F₂O₆S₂Sn in P2₁/c, element: F, hole: whole by r²SCAN, with a whole hole => F K-edge E_0 (first inflection, FCH) 688.4 eV, F K-edge first-peak energy with a full core hole 688.8 eV, X-ray absorption cross section at the first maximum of the fluorine K edge in the full-core-hole approximation 1.321 Mb, energy of the strongest F K-edge peak (full core hole) 688.8 eV